Computed values

Compound & Symmetry & Case & Functional & Remark & Result & observed \\
\hline
orthorhombic YTiO₃ & - & Pt_{Ti} center, 1/8 substitution & r2SCAN+D3(BJ)-ATM & - & total spin moment ms of the cell 6 μ_B; maximum site-projected spin moment 0.671 μ_B & - \\
trigonal Al₃B₃As₄Sb₂ & P3m1 & Te_{As} center (site 2 of 4), 1/12 substitution & LDA & doubtful & total spin moment ms of the cell 0.064 μ_B; maximum site-projected spin moment 0.013 μ_B & - \\
Heusler MnCo₂Sn & - & - & optPBE-vdW & doubtful: the average over energy may be far from the value at the Fermi level itself, and can even change the other way & spin polarisation in the vicinity of the Fermi level 53.54 % & - \\
TaNb2C3 & P4/nmm & (100) surface, 4.7 Å film & GGA-PBEsol & - & E_vac − EF 4.12 eV & - \\
hexagonal yttrium indium tin carbide Y₄InSnC₂ & P6̄m2 & - & r²SCAN & - & DOS near EF (about ±0.4 eV) 0.457 states/eV per atom & - \\
CsKAgSb & P21/m & neutral Ag-on-K antisite, 32-atom cell & CAM-B3LYP & - & theoretical maximum gap around the Fermi energy 3.849 eV; theoretical energy gap between occupied and unoccupied states 3.849 eV & - \\
tetragonal TaRh₂Zn intermetallic & I4/mmm & (1 0 0) slab, 10.2 Å thick layer & BLYP & doubtful: it includes the strain energy of another functional's geometry & surface energy per unit area 1.56 J/m^2 & - \\
tetragonal Fr₂MoOCl₅ & I4mm & (1 0 0) slab, 3.6 Å thick layer & BEEF-vdW & - & IP 5.60 eV & - \\
hexagonal IrZnGa intermetallic & P6̄2m & V_{Zn}× center, 27-atom host supercell, chemical potentials taken from the elemental phases & optPBE-vdW & doubtful: it includes the strain energy of another functional's geometry & formation energy E_f 1.06 eV & - \\
alpha-Ta₂C & P3̄m1 & - & GGA-PBEsol & - & second-order elastic constant C33 525.3 GPa; second-order elastic constant C44 138.3 GPa; ν_VRH 0.268; longitudinal wave velocity of the polycrystalline aggregate 5.570 km s⁻¹; polycrystalline transverse sound velocity 3.136 km s⁻¹; ΘD (elastic) 435.0 K & - \\
SnGe3Si2N8 & R-3m & neutral Sn vacancy, 56-atom cell & DSH & doubtful & theoretical maximum gap around the Fermi energy 0.814 eV; theoretical energy gap between occupied and unoccupied states 0.000 eV & - \\
TiMnTe4 & P-3m1 & neutral Mn vacancy, 24-atom cell & HSE & - & DOS near EF (about ±0.4 eV) 0.349 states/eV per atom; spin polarisation in the vicinity of the Fermi level 28.47 %; total spin moment ms of the cell 5.921 μ_B; maximum site-projected spin moment 3.792 μ_B & - \\
trigonal Sc₂Au₃In intermetallic & P3̄m1 & (101̄0) slab, 8.2 Å thick layer & r²SCAN & - & surface energy per unit area 1.16 J/m^2 & - \\
monoclinic copper iridium sulfide CuIrS₂ & P2/m & - & r²SCAN & - & mean atomic volume 16.8 A^3/atom & - \\
orthorhombic indium tantalum oxide In₃TaO₄ & Imm2 & - & r2SCAN0 & - & theoretical bandgap 2.69 eV & - \\
monoclinic NbPtS₃Se & Pm & - & LDA & - & DOS near EF (about ±0.4 eV) 0.420 states/eV per atom & - \\
hexagonal Co₅Ni intermetallic & P6̄2m & V_{Ni}× center, 36-atom supercell & GGA-PBEsol & - & DOS near EF (about ±0.4 eV) 0.967 states/eV per atom; spin polarisation in the vicinity of the Fermi level -52.31 %; total spin moment ms of the cell 51.98 μ_B; maximum site-projected spin moment 1.700 μ_B & - \\
monoclinic Au₄AgSn intermetallic & C2/m & - & HSE & - & theoretical bandgap 0.00 eV & - \\
monoclinic ordered Cs₀.₅Rb₀.₅BiS₂ & C2 & - & GGA-PBEsol & - & formation energy from the elements -0.74 eV atom⁻¹ & - \\
monoclinic CsHSe & P2₁/m & (0 1 0) slab, 11.1 Å thick layer & HSE & - & slab thickness between the outermost nuclei 9.075 angstrom; separation of the closest pair of atoms 1.469 angstrom & - \\
tetragonal barium niobium sulfide Ba₃Nb₂S₇ & I4/mmm & V_{S}× center (site 1 of 3), 24-atom supercell & GGA-PBEsol & doubtful: the average over energy may be far from the value at the Fermi level itself, and can even change the other way & DOS near EF (about ±0.4 eV) 0.471 states/eV per atom & - \\
hexagonal molybdenum aluminum nitride Mo₂AlN & P6₃/mmc & Al_{Mo}× center, 32-atom host supercell, chemical potentials taken from the elemental phases & MACE-MPA-0 (machine-learned potential) & - & formation energy E_f -1.05 eV & - \\
B1 NbC & - & Bi_{Nb} center, 1/16 substitution & r2SCAN+rVV10 & - & substitutional energy 7.39 eV & - \\
MoAl & P4/nmm & - & HSE & - & DOS near EF (about ±0.4 eV) 0.355 states/eV per atom & - \\
low cristobalite (SiO₂) & - & - & DD-PBE0 & - & theoretical maximum gap around the Fermi energy 10.43 eV; theoretical energy gap between occupied and unoccupied states 10.43 eV & SiO2 (phase not stated): band gap = 9.0 eV (300 K) \\
monoclinic Zr₂RhNi₆ intermetallic & C2/m & (0 0 1) slab, 6.0 Å thick layer & BEEF-vdW & doubtful: it includes the strain energy of another functional's geometry & surface energy per unit area 2.20 J/m^2 & - \\
Ca2Pd2Ga & C2/c & (010) surface, 8.5 Å film & HSE & - & E_vac − EF 3.24 eV & - \\
monoclinic barium strontium platinum oxide BaSrPtO₃ & C2/m & - & GGA-PBEsol & - & bulk modulus K 107 GPa & - \\
Zr₂PbC MAX phase & - & (112̄0) slab, 8.4 Å thick layer & HSEsol & - & E_vac − EF 3.53 eV & - \\
monoclinic ordered In₀.₆₂₅Al₀.₃₇₅P₀.₃₇₅As₀.₆₂₅ & Pm & Sb_{As} center (site 5 of 5), 1/10 substitution & PET-OMat-S+D3(BJ) (machine-learned potential) & - & substitutional energy 0.66 eV & - \\
orthorhombic magnesium vanadium oxide Mg₃V₂O₈ & Cmce & Nb_{V} center, 1/4 substitution & GGA-PBEsol & - & substitutional energy -0.66 eV & - \\
tetragonal MgGa₂ intermetallic & I4/mmm & (1 1 0) slab, 10.7 Å thick layer & r²SCAN & - & DOS near EF (about ±0.2 eV) 0.393 states/eV per atom & - \\